Calculated properties

crystal	symmetry	method	total magnetic moment per atom [μB/atom]
CsPb26Se26F	Fm-3m	r2SCAN meta-GGA	0.0
Sc5Re2O12	C2/m	r2SCAN meta-GGA	0.0
Zr6Pb2C5	P-3m1	r2SCAN meta-GGA	0.0
GaSbO4	Pnc2	r²SCAN+rVV10	0.0
Li11Ga4C24	P-3m1	r2SCAN meta-GGA	0.0
NbSiSb	P4/nmm	vdW-DF-cx	0.0
Sr2Nb4O7	I4/mmm	r2SCAN meta-GGA	0.0
Y2Mg2Ni	I4/mmm	DFT-LDA	0.0